Simulation summary

With r²SCAN+rVV10, we obtain for the reaction Si-O + CH3OH → Si-OCH3 + H-O of one molecule with one Si-O bond in amorphous SiO2 (at one 1.61 Å bond picked as typical, with the attacked Si bonded to 4 O, and the leaving O to 2 Si at an angle of 158° to the bond) (remark: barely checked against measurements; a learned potential made the glass; probably about 0.2 eV too low, to judge by coupled cluster on molecules) a transition-state energy relative to the gas-phase molecule and pristine glass of 1.29 eV and an activation barrier ΔE‡ referenced to the molecule's most stable precursor state at the bond of 1.62 eV.